Task: estimate the ωB97M-V//ωB97X-D3(BJ) result for the gas-phase dissociative ionization e⁻ + GeMeI2 → GeI2 + CH3⁺ + 2 e⁻ (remark: not checked against measurements).
Answer: thermochemical threshold Eth(0 K) 11.16 eV